Task: estimate the r2SCAN on HSE06 geometries result for the (Zn_{Si} + Fe_{i}) complex in diamond cubic silicon (charge 0, spin 2, about Cs symmetry, nucleus: Si with 4 Si at 2.36 to 2.41 Å and 1 Fe at 2.75 Å, 2.75 Å from the atom with the most spin) (remark: the isotropic part lacks core polarization).
Answer: ²⁹Si a_iso -7.50 MHz and anisotropic HF interaction constant b for ²⁹Si (defined by A∥ = a + 2b) -1.15 MHz